DFT results

| Compound | Space group | Case | Functional | Remark | Result |
|---|---|---|---|---|---|
| FeCoNi (100) surface | I4mm | 4.9 Å film | PBEsol | - | net magnetization 1.68 μ_B/atom |
| Janus SnSSe | P3m1 | free-standing 2D crystal, 4 layers | LDA | doubtful | electron affinity (EA) 5.28 eV |